According to r2SCAN ΔSCF on r2SCAN+rVV10 geometries, a surface Ta atom (bonded to 5 N, and to 2 C of the adsorbate; 0.6 Å below the adsorbate-free surface's top heavy atom; one of 2 alike) beside intact adsorbed pyridine on uncovered, distorted (100) face of TaN in its cubic phase (surface concentration Γ = 0.65 nm⁻²) (remark: its lab check passed, but had no case like this; the thin slab distorts; the surface is metastable, as it has a lower form; the slab is probably too thin, so it may be 0.4 eV off) has a Ta 4f7/2 CLS relative to the substrate component of -0.11 eV, a ΔBE_initial(Ta 4f7/2) vs. substrate peak of -0.18 eV and a final-state term of ΔEB(Ta 4f7/2) relative to the substrate peak of 0.07 eV.